DFT results

crystal	space group	theory	remark	result
C$_8$H$_8$I$_4$	P2$_1$/c, no. 14	r2SCAN+D3(BJ)	-	V/N 15.3 A^3/atom
SiCl$_4$	I$\bar{4}$3m, no. 217	HSE06+D3	-	theoretical E$_{gap}$ 7.23 eV
HfV2N3	P21/m	rev-vdW-DF2	doubtful: it includes the strain energy of another functional's geometry	ΔH$_f$ -1.43 eV per atom
Mg$_2$AgAlSe$_4$	I$\bar{4}$2m, no. 121	r2SCAN meta-GGA	-	directional harmonic mean hole mass ⟨1/m$_h$*⟩⁻¹ 1.622 mₑ; Voigt–Reuss–Hill shear modulus 17.70 GPa; VRH Young's modulus 47.84 GPa; C$_{11}$ 69.83 GPa; C$_{12}$ 46.76 GPa